{"compound": "regular Ge–Ge bond near the Ge(001)/GeO2 interface", "system": "0.8 Å into the Ge from interface 2, at a site bonded to 3 Ge + 1 O, Fermi level at the VBM of Ge", "method": "r2SCAN", "remark": "one site in one model; not checked against measurements", "energy to form charge state 0 from the neutral as-built site [eV]": 0.00}
{"compound": "a regular O atom (as a self-trapping site) near the interface of SiO2 on the polar faces of 4H-SiC (model 3)", "system": "1.1 Å into the amorphous SiO2 from interface 1, the Si face, (0001), of 4H-SiC against SiO2, at a site bonded to 2 Si, Fermi level at the VBM of 4H-SiC", "method": "r2SCAN", "remark": "one site in one model; not checked against measurements", "energy to form charge state 0 from the neutral as-built site [eV]": 0.00}